1. C$_{10}$H$_{4}$Ba$_{2}$O$_{9}$ (space group C2/c, #15): r2SCAN+rVV10 average Ba Bader charge 1.70 e, average H Bader charge 0.36 e, average C Bader charge 0.69 e, average O Bader charge -1.30 e
2. Ca$_{6}$PdAg$_{5}$ (space group Cmmm, #65): r2SCAN average Ca Bader charge 1.34 e, average Pd Bader charge -1.64 e, average Ag Bader charge -1.27 e
3. Sc$_{4}$SbAsSe$_{2}$ (space group P2/m, #10): r2SCAN average Sc Bader charge 1.62 e, average Sb Bader charge -1.63 e, average As Bader charge -1.84 e, average Se Bader charge -1.49 e
4. CaIrGe (space group P4/nmm): r2SCAN average Ca Bader charge 1.34 e, average Ir Bader charge -0.95 e, average Ge Bader charge -0.39 e